At the HSE06 level, neutral interstitial H (H_i) in monoclinic Ti3VGe4Si4 in C2, monoclinic (36-site supercell, all Δμ = 0 relative to the elemental phases) (remark: doubtful: it includes the strain energy of another functional's geometry) shows a defect formation energy of 0.63 eV. At the PBEsol level, a neutral Ti vacancy (VTi) (site 3 of 6) in monoclinic titanium platinum nickel silicide (Ti6PtNiSi8) in Pm, monoclinic (32-site supercell, all Δμ = 0 relative to the elemental phases) shows a defect formation energy of 2.40 eV. At the r2SCAN level, a neutral Si vacancy (site 2 of 2) in LuSi2TaO8 in I-4m2 (36-atom cell, from the pure elements) shows a defect formation energy of 12.16 eV. At the r2SCAN level, a neutral In vacancy (VIn) (site 5 of 5) in tetragonal intermetallic Ca3MgIn12 in P4/mmm, tetragonal (32-site supercell, all Δμ = 0 relative to the elemental phases) shows a defect formation energy of 0.61 eV. At the r2SCAN level, neutral interstitial Zn (Zn_i) in rhombohedral CdZn3S3Te in R3m, rhombohedral (32-site supercell, all Δμ = 0 relative to the elemental phases) shows a defect formation energy of 1.78 eV. At the PBEsol level, neutral antisite vanadium on the Ge sublattice in trigonal V6Ge2P in P31m, trigonal (27-site supercell, all Δμ = 0 relative to the elemental phases) shows a defect formation energy of 1.41 eV. At the PET-OMat-S (machine-learned potential) level, neutral antisite Sn on the Te sublattice (SnTe) (site 4 of 4) in hexagonal zirconium tin telluride (Zr3SnTe8) in P6_3mc, hexagonal (24-site supercell, all Δμ = 0 relative to the elemental phases) shows a defect formation energy of 0.81 eV. According to PBEsol, neutral interstitial Ag (Ag_i) in rhombohedral silver gallium bismuth sulfide (Ag3GaBi3S8) in R-3m, rhombohedral (30-site supercell, all Δμ = 0 relative to the elemental phases) has a defect formation energy of -0.19 eV. According to SevenNet-l3i5 (machine-learned potential), neutral antisite Mn on the Sb sublattice (MnSb) in monoclinic hafnium manganese antimonide (Hf5MnSb2) in C2/c, monoclinic (32-site supercell, all Δμ = 0 relative to the elemental phases) has a defect formation energy of 1.26 eV. According to SevenNet-l3i5 (machine-learned potential), a neutral Cl vacancy (VCl) (2-fold site) in a sheet of silver gold chloride (AgAuCl4) (36-site supercell, all Δμ = 0 relative to the elemental phases) has a defect formation energy of 0.92 eV. At the r2SCAN level, a neutral Te vacancy (site 2 of 3) in MgCd3SeTe3 in R3m (32-atom cell, from the pure elements) shows a defect formation energy of 2.80 eV. At the vdW-DF2 level, a neutral Ti vacancy (VTi) (site 2 of 3) in tetragonal intermetallic TiCu2Al in P4mm, tetragonal (48-site supercell, all Δμ = 0 relative to the elemental phases) (remark: doubtful: it includes the strain energy of another functional's geometry) shows a defect formation energy of 2.04 eV. According to SCAN+rVV10, a neutral Al-on-P antisite (site 2 of 4) in Ga5AlP6 in Pmm2 (24-atom cell, from the pure elements) (remark: doubtful: it includes the strain energy of another functional's geometry) has a defect formation energy of 3.08 eV. At the PBEsol level, a neutral Al vacancy (VAl) (next to 6 Al and 6 Ti) in tetragonal intermetallic Ti4Al5 in I4/mmm, tetragonal (27-atom host supercell, Al-rich regime) shows a defect formation energy of 2.16 eV. According to r2SCAN, neutral antisite La on the Al sublattice (LaAl) (5-fold site) in orthorhombic intermetallic La2Ag4ZnAl3 in C222, orthorhombic (30-site supercell, all Δμ = 0 relative to the elemental phases) has a defect formation energy of 1.34 eV. According to r2SCAN, a neutral N vacancy (site 2 of 3) in Mg2MnGaN4 in Pmn21 (32-atom cell, from the pure elements) has a defect formation energy of 2.09 eV.